compound; symmetry; system; functional; remark; result
Ca6AgGa5; #65; neutral point defect v_Ca (next to 2 Ag and 6 Ga), 36-atom cell, μ_i = μ_i(pure element); DFT-r2SCAN; doubtful; formation energy 1.99 eV
Bi2In2Sb2Te9; #12; -; r2SCAN+D3(BJ); -; "lattice constant a 22.35 Å; lattice constant b 4.309 Å; lattice constant c 10.57 Å; density 6.819 g/cm³; mean distance to the nearest neighbour 2.981 Å; β of the conventional cell 102.5 °"
Pb2HgS2I2; #12; neutral point defect Pb_Hg, 35-atom cell, μ_i = μ_i(pure element); DFT-r2SCAN; doubtful: it includes the strain energy of another functional's geometry; formation energy -0.10 eV
HfTa2N; #129; -; PET-OMAD-S (machine-learned potential); -; "elastic constant C44 78.54 GPa; Poisson's ratio (Hill average) 0.340; longitudinal speed of sound in a polycrystal 4.374 km/s; transverse speed of sound in a polycrystal 2.152 km/s; elastic Debye temperature 293.3 K"